Calculated properties

Task: estimate the r2SCAN+rVV10 result for an O atom (bonded to H and C, and to Hf of the surface; accepting an H bond from N, donating an H bond to O) of intact adsorbed EtOH on aminated monoclinic HfO2(001), with 3.8 bridging NH2 and 3.8 bridging OH per nm² (coverage 0.95 per nm²) (remark: the surface is metastable, as it has a lower form).
Answer: bond distance R(O–H) 0.99 angstrom, bond distance R(O–C) 1.43 angstrom, oxygen–hafnium bond distance to the surface 2.37 angstrom, r(H···A) as hydrogen-bond acceptor from N–H 2.26 angstrom, H···acceptor distance of the hydrogen bond donated to O 1.83 angstrom and z − z(top heavy atom of the adsorbate-free surface) 0.7 angstrom

Task: estimate the r2SCAN+rVV10 result for a surface O atom (bonded to H and Ta, and to Al of the adsorbate; 2.2 Å below the adsorbate-free surface's top heavy atom) beside the adsorbed product of the step O-AlEt2* + H2O → O-AlEt(OH)* + C2H6 (earlier: AlEt3 monomer binds at O-H and loses Et as C2H6) on amorphous Ta$_{2}$O$_{5}$ with 4.7 OH groups/nm² (coverage 0.79 per nm²) (remark: one small patch, and a learned potential made the glass; the surface is metastable, as it has a lower form; the product may have lower forms).
Answer: bond distance R(O–H) 0.96 angstrom, bond distance R(O–Ta) 2.12 angstrom and O–Al(ads) bond length 1.87 angstrom

Task: estimate the r2SCAN+rVV10 result for a surface O atom (bonded to H and 2 Zn; donating an H bond to O; 0.1 Å above the adsorbate-free surface's top heavy atom) beside intact adsorbed C2H4 on ZnO(0001) (wurtzite, hydroxylated, 5.6 bridging OH/nm²) (coverage 0.92 per nm²) (remark: the slab has an unscreened polarization field; a bond of the surface opens).
Answer: bond distance R(O–H) 0.97 angstrom, bond distance R(O–Zn) 2.03 angstrom and H···acceptor distance of the hydrogen bond donated to O 2.06 angstrom

Q: What does r2SCAN+rVV10 give for a surface O atom (bonded to H and Si, and to Fe of the adsorbate; 0.1 Å above the adsorbate-free surface's top heavy atom) beside the adsorbed product of the step O-Fe(C5H5)* + H2S → O-Fe(SH)* + CpH (earlier: FeCp2 binds at O-H and loses Cp as CpH) on α-cristobalite SiO2(101) with 4.9 single silanols per nm² (coverage 0.61 per nm²) (remark: the product may have lower forms)?
A: The bond distance R(O–H) is 0.96 angstrom, the bond distance R(O–Si) is 1.68 angstrom and the O–Fe(ads) bond length is 2.08 angstrom.